Simulation summary

LAK on r²SCAN geometries run on amorphous In-Ga-Zn oxide (In:Ga:Zn = 1:1:2), O atom (bonded to 1 In, 1 Ga and 1 Zn; 3.89 Å from the defect) at an O vacancy (charge +2; the missing O was bonded to 1 In, 1 Ga and 1 Zn; nearest metals In at 2.2 Å, Ga at 2.3 Å, Zn at 2.4 Å, Zn at 3.2 Å and Zn at 3.3 Å) (remark: such values missed their lab check; a learned potential made the glass) finished: ¹⁷O C_Q = 4.86 MHz
LAK on r²SCAN geometries run on amorphous Ga2O3, O atom (bonded to 3 Ga; 3.27 Å from the defect) at interstitial H (charge -1; as H on metal; nearest metals Ga at 1.6 Å, Ga at 2.0 Å, Ga at 3.1 Å, Ga at 3.6 Å and Ga at 3.6 Å) (remark: such values missed their lab check; a learned potential made the glass; usually not the lowest form at this charge) finished: ¹⁷O C_Q = 5.50 MHz
r²SCAN with semicore states run on amorphous oxide with a metal composition of In:Ga:Zn = 2:1:3, O atom (bonded to 1 In and 3 Zn at 2.02 to 2.26 Å), defect-free, melt-quenched sample 5 (remark: such values missed their lab check; a learned potential made the glass) finished: ¹⁷O C_Q = 2.53 MHz
DFT-r2SCAN run on a-InZnO (In:Zn = 1:2), O atom (bonded to 2 In and 2 Zn; 3.70 Å from the defect) at interstitial H (charge +1; as a hydroxyl; nearest metals Zn at 2.4 Å, Zn at 2.4 Å, Zn at 2.5 Å, Zn at 2.6 Å and In at 2.8 Å) (remark: such values missed their lab check; a learned potential made the glass) finished: ¹⁷O C_Q = -3.30 MHz, η_Q = 0.34
HSE06 on r²SCAN geometries run on amorphous oxide with a metal composition of In:Ga:Zn = 1:2:1, O atom (neighbours Ga at 1.87 Å (which has 4 O), Ga at 1.92 Å (3 O), Zn at 2.02 Å (4 O), In at 2.31 Å (6 O); 3.04 Å from the defect) at interstitial H (charge -1; as H on metal; nearest metals Ga at 1.5 Å, Zn at 2.3 Å, Ga at 3.1 Å, Ga at 3.2 Å and Ga at 3.2 Å) (remark: such values missed their lab check; a learned potential made the glass; usually not the lowest form at this charge) finished: ¹⁷O C_Q = 2.33 MHz, η_Q = 0.14
DFT-r2SCAN run on a-GaZnO (Ga:Zn = 1:2), O atom (bonded to 1 Ga and 3 Zn; 2.70 Å from the defect) at interstitial H (charge -1; as H on metal; nearest metals Zn at 1.6 Å, Zn at 2.0 Å, Zn at 2.7 Å, Zn at 2.9 Å and Zn at 3.0 Å) (remark: such values missed their lab check; a learned potential made the glass; usually not the lowest form at this charge; includes a lasting rearrangement of the glass) finished: ¹⁷O C_Q = -3.15 MHz, η_Q = 0.87
LAK on r²SCAN geometries run on amorphous oxide with a metal composition of In:Ga:Zn = 3:2:1, O atom (bonded to 2 In, 1 Ga and 1 Zn at 1.90 to 2.28 Å) (the higher in coupling of 2 such), defect-free, melt-quenched sample 5 (remark: such values missed their lab check; a learned potential made the glass) finished: ¹⁷O C_Q = -2.56 MHz
DFT-r2SCAN run on amorphous oxide with a metal composition of In:Ga:Zn = 4:1:1, O atom (bonded to 1 In, 1 Ga and 1 Zn; 3.87 Å from the defect) at interstitial H (charge -1; as a hydroxyl; nearest metals In at 2.4 Å, Ga at 2.5 Å, In at 2.5 Å, In at 2.6 Å and Zn at 2.7 Å) (remark: such values missed their lab check; a learned potential made the glass; it may ionize in a larger cell; metals trap two of the electrons, and in HSE06 such forms are almost never as stable as charge +1; includes a lasting rearrangement of the glass; the sign means little, as η is near 1) finished: ¹⁷O C_Q = 3.62 MHz, η_Q = 0.91